Simulation summary

- (101) ScVP surface (P4/nmm, no. 129), top layer a half-occupied layer of Sc, then Sc and, on the other side, top layer a half-occupied layer of Sc, then V: r2SCAN meta-GGA avg. surface energy γ_s 2.35 J/m2, mean tensile surface stress averaged over in-plane directions 0.8 N/m
- α-aluminium oxide, Ge_Al–La_Al center: HSE06 hybrid DFT (remark: some electrons of Ge_Al–La_Al(-3) may be the host's own) net spin moment at charge -3 0 Bohr magnetons
- β-sodium metagallate, point defect V_O, Wyckoff site 4a, (x, y, z) = (0.04, 0.59, 0.36), atomic chemical potentials minimizing the defect formation energy: r²SCAN with HSE06 band edges (remark: further charges may be stable) defect formation energy at mid-gap 0.54 eV
- LaY3O6 (C2, no. 5), point defect V_Y^{×}, 4c position, (x, y, z) = (0.25, 0.03, 0.53), yttrium-rich environment: r2SCAN meta-GGA formation energy before relaxation 15.59 eV, total moment difference (final − initial) 1 Bohr magnetons